Simulation summary

When the V_Ge–Sb_Ge complex in diamond-cubic Ge (at the measured lattice, charge -1, spin 1, about C3v symmetry, nucleus: Ge with 3 Ge at 2.48 to 2.50 Å, with the most spin, mean of 3 alike) is calculated with HSE (remark: the ground state is unsure; probably depends on the cell's size; the isotropic part lacks core polarization), the principal HFCC A(⁷³Ge), smallest in magnitude is -80.6 MHz, the intermediate-magnitude principal value of the ⁷³Ge hyperfine tensor is -81.0 MHz and the ⁷³Ge A-tensor eigenvalue of largest magnitude is -95.9 MHz.